DFT results

La8IrCu2 (space group No. 12) by r2SCAN -> first-neighbor distance r(La–Ir) 2.82 Å, first-neighbor distance r(La–Cu) 2.93 Å
Tl3Se2S (space group No. 71) by r2SCAN+rVV10 -> first-neighbor distance r(Tl–S) 2.85 Å, first-neighbor distance r(Tl–Se) 2.88 Å
GdNi3 (space group No. 166) by r2SCAN -> distance between nearest nickel atoms 2.42 Å, first-neighbor distance r(Gd–Ni) 2.84 Å
Sr2Ni4Ga3Ge (space group No. 115) by r2SCAN -> first-neighbor distance r(Ni–Ga) 2.41 Å, first-neighbor distance r(Ni–Ge) 2.44 Å, first-neighbor distance r(Sr–Ni) 3.19 Å